Calculated properties

Compound & System & Theory & Remark & Binding energy with respect to a gas-phase NH radical, positive when bound, with charge q = +1 before and after [eV] \\
\hline
O vacancy with added NH near the interface of amorphous HfO$_2$ on single-layer WS$_2$ & in the amorphous HfO$_2$, 1.1 Å away from interface 1 & HSE06+D3(BJ) & one site in one model; not checked against measurements & 4.56 \\